Simulation summary

compound; case; functional; remark; closest bonding distance of adsorbate F to surface Hf [Å]; closest bonding distance of adsorbate Si to surface O [Å]; shortest H-bond distance r(H···F), surface O-H donor [Å]; largest change in d(Si–F) from the free to the adsorbed molecule [Å]
SiF4 on amorphous HfO2 with 6.7 OH/nm²; molecularly adsorbed at 0.84 per nm²; r2SCAN+rVV10; one small patch, and a learned potential made the glass; 2.17; 1.80; 1.63; 0.237